First-principles data

We ran HSE06 on Rh$_2$Pt (I4/mmm, tetragonal) and found that its mean density of states in a window of roughly ±0.2 eV centred on E$_F$ is 1.054 states/eV per atom and its average band velocity magnitude at E$_F$ is 5.651 10⁵ m/s.
When the (100) facet of LaPdCuSn$_2$ (P4/nmm, tetragonal) (slab thickness = 6.7 Å) is calculated with HISS, the mean density of states in a window of roughly ±0.2 eV centred on E$_F$ is 0.578 states/eV per atom.
When the (100) facet of MgLaIrGe$_2$ (I$\bar{4}$m2, tetragonal) (slab thickness = 6.2 Å) is calculated with r2SCAN, the mean density of states in a window of roughly ±0.2 eV centred on E$_F$ is 0.639 states/eV per atom.
When LaTiNi$_2$Ge$_2$ (P$\bar{3}$m1, trigonal) is calculated with r2SCAN+rVV10, the mean density of states in a window of roughly ±0.2 eV centred on E$_F$ is 0.596 states/eV per atom.